Calculated properties

TASK on r2SCAN+rVV10 geometries gives the short-circuited TaN(111)/Pca2_1-Hf<sub>0.5</sub>Zr<sub>0.5</sub>O<sub>2</sub>(001)/TaN(111) heterostructure with each electrode terminated by its Ta plane (8 cation planes thick, ordered alloy, rock-salt TaN strained to fit the film, abrupt single-domain model, polarization counted from cubic fluorite, with 1/2 O added for each outermost cation at its top interface, at the top electrode) (remark: the same calculation in r2SCAN+rVV10 missed its lab check; an electrode reconstructed; includes any change in the interface's bonding) a change in the electron barrier on polarization switching (pointing away from the electrode minus toward it) of -0.41 eV.